DFT results

| Compound | Symmetry | Theory | Calculated energy band gap [eV] |
|---|---|---|---|
| LaMoN₃ | P4mm, #99 | hybrid DFT (HSE06) | 0.0 |